Computed values

compound & space group & functional & remark & result \\
\hline
Mg$_{3}$Ba$_{2}$O$_{5}$ & Immm & DFT (r2SCAN) & - & hole effective mass m$_{h}$* harmonically averaged over directions 0.933 m₀; highest Γ-point phonon frequency of the simulation cell 550.8 cm^-1 \\
AgTlSnCl5F & P1 & DFT (PBEsol) & doubtful & hole effective mass m$_{h}$* harmonically averaged over directions 5.304 m₀ \\
InGeSbS & P3m1 & r²SCAN+D3(BJ) & - & hole effective mass m$_{h}$* harmonically averaged over directions 0.262 m₀ \\
CdZn4Se4Te & Imm2 & DFT (PBEsol) & doubtful & hole effective mass m$_{h}$* harmonically averaged over directions 0.531 m₀ \\
CaAsPN$_{4}$ & Cc & r²SCAN+D4 & - & hole effective mass m$_{h}$* harmonically averaged over directions 1.657 m₀ \\
CsAgI2 & P4/nmm & r²SCAN+D4 & - & hole effective mass m$_{h}$* harmonically averaged over directions 0.646 m₀ \\
HgRuSrH$_{6}$ & R3m & WC & - & hole effective mass m$_{h}$* harmonically averaged over directions 3.791 m₀ \\
ScSbS$_{2}$F$_{2}$ & Pmn2$_{1}$ & DFT-LDA & doubtful & hole effective mass m$_{h}$* harmonically averaged over directions 0.965 m₀ \\
Mg2SnGeAs4 & I-4 & DFT (r2SCAN) & - & hole effective mass m$_{h}$* harmonically averaged over directions 0.207 m₀ \\
nickel niobate & C2/m & vdW-DF & doubtful & hole effective mass m$_{h}$* harmonically averaged over directions 1.721 m₀ \\
ZnPb$_{3}$STe$_{2}$Se & Pm & DFT-LDA & - & hole effective mass m$_{h}$* harmonically averaged over directions 0.184 m₀; excess enthalpy over a mechanical mixture of Amm2 Pb$_{3}$ZnSTe$_{3}$ and Amm2 Pb$_{3}$ZnSSe$_{3}$ 13.20 meV per atom \\
PtZnMgO$_{4}$ & Imma & r²SCAN+D3(BJ)-ATM & - & hole effective mass m$_{h}$* harmonically averaged over directions 1.713 m₀ \\